DFT results

With WC, we obtain for HfFe2Al (P4/mmm) a density of states within about 0.4 eV of the Fermi level of 1.065 states/eV per atom, a spin polarisation near the Fermi level of -37.97 % and a largest spin moment on one atom of 0.411 μB.
Calculations on a silver dopant on an indium site (site 2 of 3) in Pt3In2 (P63/mmc) (1 of 16 replaced) with MACE-MPA-0 (machine-learned potential) yield a substitution energy of 1.37 eV.
With DFT-r2SCAN, we obtain for the (111) facet of AuCu3-type USn3 (7.9 Å thick layer) (remark: not the ground state; doubtful: it includes the strain energy of another functional's geometry) a surface energy of 0.42 J/m2.
Calculations on MoAgCl6 (R-3) with DFT-r2SCAN yield a density of states within about 0.4 eV of the Fermi level of 0.412 states/eV per atom, a spin polarisation near the Fermi level of 98.47 % and a largest spin moment on one atom of 1.014 μB.
Calculations on the (010) facet of Cu2CdSiS3Se (Cm) (3.9 Å thick layer) with r2SCAN+D3(BJ)-ATM yield an electron affinity of 3.92 eV.
Calculations on a tantalum dopant on a titanium site in TiMo3 (Fm-3m) (1 of 8 replaced) with DFT-HSE06 yield a substitution energy of -0.26 eV.
With DFT-PBEsol, we obtain for the (001) facet of SrAuP (P213) (6.5 Å thick layer) an electron affinity of 3.54 eV.
Calculations on a cadmium dopant on a thallium site (site 1 of 2) in KNaTl2Br4 (P2/m) (1 of 8 replaced) with DFT-r2SCAN yield a substitution energy of 1.55 eV.